DFT results

hafnium vanadium tantalum silicide HfVTa4Si4 (P4/m) by PBEsol+DMFT → largest local d moment surviving at long times in the paramagnet 0.519 μ_B, largest instantaneous d-electron local moment 1.916 μ_B, quasiparticle mass renormalization 1.217
monoclinic MgWO4, oxygen-site arsenic (As_O) (next to 1 W), 1 of 16 replaced by DFT (r2SCAN) → net spin magnetization integrated over the cell 1 μ_B
SiBiTe3 (R-3), two-dimensional structure, 3-layer-thick film by HSE06+D3 → electron affinity 3.86 eV
tin silicide SnSi9 (Cm), silicon-site phosphorus (P_Si) (site 1 of 5), 1 of 27 replaced by r2SCAN+SOC (remark: doubtful: it includes the strain energy of another functional's geometry) → substitutional energy 0.41 eV
vanadium phosphide V3P (I-4) by PET-OMat-S (machine-learned potential) → second-order elastic constant C44 90.06 GPa, Poisson's ratio ν_H in the Hill approximation 0.291, isotropic aggregate V_P 7.228 km s⁻¹, transverse elastic wave velocity in the polycrystal 3.924 km s⁻¹, Debye temperature from elastic wave velocities 555.9 K
Ag2V3S6Te (P-62m) by DFT (PBEsol) → formation energy per atom -0.83 eV per atom
high-pressure clinoenstatite (MgSiO3) (C2/c), silicon-site iron (Fe_Si), 12.5% Fe doping by DFT (PBEsol) → net spin magnetization integrated over the cell 4 μ_B, largest atomic spin magnetic moment 2.809 μ_B
BaIrPtS2O4 (C2) by OFR2 (remark: doubtful: it includes the strain energy of another functional's geometry) → formation energy referenced to the P312 phases of BaIrPtO6 and BaIrPtS6 31.63 meV per atom
intermetallic Ir8Ni3 (C2/m) by MACE-MPA-0 (machine-learned potential) → atomic volume 13.6 Å3/atom
(11-20) Sr3SSe2 surface (P-3m1), 8.7 Å thick by DFT (r2SCAN) → ionization energy 4.36 eV
Sc5Ru4Rh (P4/mmm), (110) surface, 6.7 Å film by HISS → WF 4.26 eV
(11-20) intermetallic LaIrZn surface (P-6m2), 4.3 Å thick by hybrid DFT (HSE06) (remark: doubtful) → density of states within about 0.2 eV of the Fermi energy 0.280 states/eV per atom
(100) SrLa2S2F4 surface (I4/mmm), 4.0 Å thick by HISS → calculated E_g 4.82 eV
MnBiAsO5 (P-1) by HISS → calculated widest gap in the density of states around E_F 4.779 eV, calculated ε(lowest unoccupied) − ε(highest occupied) 4.779 eV, largest atomic spin magnetic moment 4.431 μ_B
Al5P2As3 (C2), (100) surface, 17.7 Å film by BEEF-vdW (remark: doubtful: it includes the strain energy of another functional's geometry) → surface formation energy 1.56 J m-2
(001) intermetallic La3Y2Au3 surface (Immm), 10.9 Å thick by optPBE-vdW → WF 3.06 eV
ScTi2Zn6 (P6/mmm), (10-10) surface, 19.1 Å film by r2SCAN+rVV10 → surface formation energy 1.97 J m-2
(110) intermetallic MgTaPt2 surface (P4/mmm), 8.1 Å thick by HISS+SOC → density of states within about 0.2 eV of the Fermi energy 0.459 states/eV per atom
cadmium mercury zinc sulfide CdHg2Zn2S5 (R3m), (11-20) surface plane, 4.0 Å thick by HSEsol+SOC → calculated E_g 2.78 eV
barium copper phosphide BaCu2P2 (P4/nmm) by DFT (r2SCAN) → density of states within about 0.2 eV of the Fermi energy 0.389 states/eV per atom
cadmium mercury vanadium oxide CdHgV2O6 (P1) by r2SCAN+D3(BJ) → electron effective mass m* 0.80 m₀
half-Heusler ErPdSb, palladium-site cobalt (Co_Pd), 1 of 8 replaced by DFT (PBEsol) → density of states within about 0.4 eV of the Fermi energy 1.921 states/eV per atom, spin polarisation in the vicinity of the Fermi level -83.56 %, net spin magnetization integrated over the cell 23.09 μ_B, largest atomic spin magnetic moment 2.640 μ_B
zirconium titanium vanadium nitride ZrTiV2N4 (R-3m), nitrogen-site phosphorus (P_N) (next to 3 Ti and 3 Zr), 12.5% P doping by HISS → density of states within about 0.4 eV of the Fermi energy 0.327 states/eV per atom
Ba5SrS4O2 (C2/m) by DFT (r2SCAN) → calculated E_g 2.48 eV
NbS (P-6m2), Se substituting for S, 3.7% Se by r2SCAN+SOC → density of states within about 0.4 eV of the Fermi energy 0.588 states/eV per atom
GeSi5 (Pmn21), (010) surface, 11.6 Å film, hydrogen-capped by hybrid DFT (HSE06) → calculated E_g 1.54 eV
CaCu2P2 (P4/nmm) by DFT (r2SCAN) → unit-cell edge length a 4.016 Å, c-axis length 9.757 Å
(100) intermetallic CaMgZn2Al surface (I-4m2), 10.5 Å thick by hybrid DFT (HSE06) → WF 3.54 eV
sodium chromium fluoride NaCrF6 (Fm-3m) by PBEsol+DMFT → largest local d moment surviving at long times in the paramagnet 0.968 μ_B, largest instantaneous d-electron local moment 1.649 μ_B
intermetallic Hf3ZrFe4Cu2 (P1) by r2SCAN+rVV10 → calculated E_g 0.00 eV
Ag2HgSI2 (Cmc21) by DFT (PBEsol) → formation energy per atom -0.31 eV per atom
Ru2As3P (Pm), ruthenium-site cobalt (Co_Ru) (next to 5 As and 1 P), 1 of 8 replaced by hybrid DFT (HSE06) (remark: doubtful: it includes the strain energy of another functional's geometry) → substitutional energy 0.98 eV